DFT results

Compound  Space group  System  lab value  Method  Computed VBM–CBM gap [eV]
D03-ordered triiron aluminide  -  +3.6% biaxial strain in (111), no Poisson relaxation  unstrained Fe3Al (Fm-3m): band gap = 0 eV (metallic, no gap)  LAK  0.00
CaFeO3 (calcium ferrate(IV))  Pm-3m  at the lattice parameters of BaFeO3  -  r²SCAN  0.00
ordered Sn0.4Si0.2Ge0.4  R3m  -  -  r²SCAN+SOC  0.00
Zr2RuVN4  P3m1  at the lattice parameters of Zr2NbVN4  -  vdW-DF  0.00